Calculations on H interstitial near the interface between HfO2 and In-terminated InP(001) (0.5 Å into the amorphous HfO2 from interface 2, the lower cation-terminated (001) face of InP against HfO2, bonded to 1 H at charge +1, bonded to 1 Hf + 1 In at charge -1) with HSE06 (remark: one site in one model; one charge is only metastable; the defect moves or rebonds away from this site; a charge may be bound only by the small cell; this method missed its lab check) yield a (0/-1) charge transition level above the a-HfO2 VBM of 3.22 eV and an energy from the 0/-1 transition level up to the amorphous HfO2 CBM of 2.33 eV.
With r2SCAN, we obtain for substitutional N on an O site near the amorphous HfO2/amorphous SiO2 interface (1.3 Å into the amorphous HfO2 from interface 1, at a site bonded to 3 Hf) (remark: one site in one model; includes a wider rearrangement of the stack; not converged with the cell's size; an unsure charge correction; the same calculation in HSE06 missed its lab check) a (+5/+2) charge transition level above the a-HfO2 VBM of 0.84 eV.
Calculations on oxygen-vacancy–hydrogen complex near the interface of an amorphous HfO2 film on amorphous Al2O3 (0.9 Å into the amorphous Al2O3 from interface 1) with HSE06 (remark: one site in one model; a metastable level; includes a wider rearrangement of the stack; this method missed its lab check) yield a (0/-1) charge transition level above the a-HfO2 VBM of 3.98 eV.
With HSE06, we obtain for a silicon vacancy close to the Si(001)/HfO2 interface (4.6 Å into the Si from interface 2, the lower (001) face of Si against HfO2, at a site bonded to 4 Si) (remark: one site in one model; a nearby site is lower; a lower state of another sort isn't counted; the defect moves or rebonds away from this site; not converged with the cell's size; this method missed its lab check) a (-1/-2) charge transition level above the a-HfO2 VBM of 3.79 eV and an energy from the -1/-2 transition level up to the amorphous HfO2 CBM of 1.76 eV.
Calculations on O vacancy in the vicinity of the a-HfO2/a-La2O3 interface (0.5 Å into the amorphous HfO2 from interface 1, at a site bonded to 2 Hf + 2 La) with HSE06 (remark: one site in one model; the glass itself may hold the carrier; this method missed its lab check) yield a (-1/-2) charge transition level above the a-HfO2 VBM of 5.09 eV and an energy from the -1/-2 transition level up to the amorphous HfO2 CBM of 0.47 eV.
With HSE06+D3(BJ), we obtain for an interstitial H defect in the near-interface region of an amorphous HfO2/monolayer WSe2 stack (0.3 Å into the monolayer WSe2 from interface 2, bonded to 1 O at charge +1, bonded to 1 Se at charge -1) (remark: one site in one model; one charge is only metastable; includes a wider rearrangement of the stack; the defect moves or rebonds away from this site; its depth differs with its charge; this method missed its lab check) a (+1/-1) charge transition level above the a-HfO2 VBM of 4.69 eV and an energy from the +1/-1 transition level up to the amorphous HfO2 CBM of 0.86 eV.